DFT results

compound & space group & system & functional & remark & result \\
\hline
rhombohedral TcNa₂I₆ & #148 & nanosheet, 2 layers & LDA & - & work function φ 6.01 eV \\
InSbGeTe4 & R3m & sheet, 1 layer & HSE03 & doubtful & CBM depth below vacuum 4.29 eV \\
monoclinic NiTi₃Ge₂Si₂ & #6 & vanadium substituting for Ti (6-fold site), 1 in 12 & PET-MAD-S 1.6 (machine-learned potential) & - & substitution energy E_sub 0.59 eV \\
cubic SnZnBa₂(110) slab & #225 & 11.6 Å film & sX-LDA & - & theoretical electronic band gap 0.00 eV \\
tetragonal ordered Ba₀.₈Sr₀.₂Zn(110) slab & #123 & 5.6 Å film & HSE06 & doubtful: it includes the strain energy of another functional's geometry & γ_surf 0.43 J m⁻² \\
trigonal Sn₂Sc₆Si & #157 & point defect Nb(Sc) (12-fold site), 1 in 18 & optB88-vdW & doubtful: it includes the strain energy of another functional's geometry & substitution energy E_sub 0.61 eV \\
SiGeO4 & Cmmm & (010) surface, 6.1 Å film & PBEsol+D3(BJ) & - & CBM depth below vacuum 5.59 eV \\
tetragonal BiLa₁₄Mg & #123 & point defect v(La)⁰ (site 4 of 5), 32-atom cell, from the pure elements & mBEEF & doubtful: it includes the strain energy of another functional's geometry & ΔEf 1.49 eV \\
orthorhombic GaCo₂AgF₈ & #65 & point defect Cd(Ag), 1 in 4 & PBEsol & not the ground state; doubtful: the cell isn't fully relaxed & theoretical maximum gap around the Fermi energy 0.219 eV; theoretical E_gap (HOMO-LUMO) 0.000 eV \\
trigonal Bi₄Mg₅Sr & #164 & point defect La(Sr), 1 in 4 & PBEsol & - & theoretical E_gap (HOMO-LUMO) 0.000 eV \\
rhombohedral Au₆MgBa₂Si(112̄0) slab & #166 & 13.5 Å film & SG4 & - & work function φ 3.79 eV \\
tetragonal In₃Pd₄Mg & #139 & point defect Zn(Mg), 1 in 4 & HSE06 & - & substitution energy E_sub 0.65 eV \\
cubic TiSnSrBaO₆ & #216 & - & LDA & - & atomic volume 12.6 Å³/atom \\
K2MnGeF6 & R-3 & - & PBEsol & - & maximum local spin moment 4.293 μ_B \\
orthorhombic Zn₅Mg₂O₇ & #71 & point defect Cu(Zn) (site 2 of 3), 20% Cu & PBEsol+DMFT & - & largest screened d-shell local moment in the paramagnetic phase 0.874 μ_B; largest instantaneous d-shell moment m_inst 0.945 μ_B \\
tetragonal Al₃Rh₄Mg & #123 & point defect Rh(Al)⁰ (site 2 of 3), 32-atom cell & PBEsol & - & N(E) within ~0.4 eV of EF 0.360 states/eV per atom \\
monoclinic lanthanum tantalate & - & point defect C(O) (site 4 of 4), 1 in 16 & HSE06 & - & substitution energy E_sub 8.51 eV \\
tetragonal Pt₃MnLa₂As₄ & #115 & point defect v(Pt)⁰ (4-fold site), 30-atom cell & PBEsol+DMFT & not the ground state & largest screened d-shell local moment in the paramagnetic phase 3.459 μ_B; largest instantaneous d-shell moment m_inst 3.619 μ_B \\
tetragonal Ga₄Ni₃IrY₂ & #115 & point defect v(Ga)⁰ (site 3 of 3), 30-atom cell, from the pure elements & MACE-MPA-0 (machine-learned potential) & - & ΔEf 1.75 eV \\
monoclinic WTa₄C₅(100) slab & #12 & 18.0 Å film & vdW-DF3-opt2 & - & N(E) within ~0.2 eV of EF 0.380 states/eV per atom \\
hexagonal AuMgBa & #189 & - & PBEsol & - & compression modulus 38 GPa \\
rhombohedral tantalum disulfide (TaS₂) & #166 & - & HSE06+D3(BJ) & - & N(E) within ~0.4 eV of EF 0.346 states/eV per atom \\
triclinic AlAg₇ & #2 & - & r²SCAN & - & cell length a 5.002 angstrom; unit cell dimension b 5.003 angstrom; unit-cell parameter c 5.764 angstrom \\
monoclinic Ga₄Zn₂SeS₇ & #6 & - & rev-vdW-DF2 & - & excess enthalpy over a mechanical mixture of R3m ZnGa₂Se₄ and R3m ZnGa₂S₄ 0.653 meV atom⁻¹ \\